{"compound": "zircon-type hafnium silicate", "system": "complex of an O vacancy and Hf-site Ti (V_O–Ti_Hf), charge -2, spin 1, about Cs symmetry, nucleus: Ti with 6 O at 2.21 to 2.55 Å, part of the defect and with the most spin", "method": "DFT-HSE06", "remark": "not checked against measurements", "nuclear quadrupole coupling constant C_Q of ⁴⁷Ti [MHz]": -18.6, "quadrupole asymmetry parameter": 0.82}